Calculated properties

Formula & Space group & Case & Theory & Calculated band gap [eV] & experiment \\
\hline
Pt2GeSi & Pmn21 & +0.75% biaxial strain in the (010) plane & AM05 & 0.00 & - \\
In$_2$Ga$_2$S$_2$TeSe & P31m, #157 & - & HSE & 0.74 & - \\
B$_2$NP & P3m1, #156 & - & RPBE & 0.31 & - \\
NbMoS$_3$Se & P3m1, #156 & at 0.5 GPa & LDA & 0.00 & - \\
AuInCr4Te8 & F-43m & - & HSEsol & 0.00 & - \\
MnWO4 & P2/c & ferromagnetic (001) planes stacked antiferromagnetically & HSE & 2.43 & - \\
CdHg$_5$Te$_6$ & C2, #5 & - & HSE06@PBE & 0.93 & - \\
LiMnPO$_4$ & I$\bar{4}$, #82 & - & GGA-PBEsol & 2.45 & - \\
hexagonal YAlO$_3$ & - & - & r²SCAN & 4.37 & - \\
Sr3ZrTi2O9 & Cmmm & - & GGA-PBEsol & 2.13 & - \\
wurtzite AlN & P6$_3$mc, #186 & +1% strain along [1$\bar{1}$00], no Poisson relaxation & GGA-PBEsol & 4.00 & unstrained AlN (wurtzite, P63mc): band gap 6.1 eV (0 K) \\
Nb$_2$Ti$_3$N$_5$ & I4/mmm, #139 & using the Hf$_2$Ti$_3$N$_5$ cell parameters & r²SCAN & 0.00 & - \\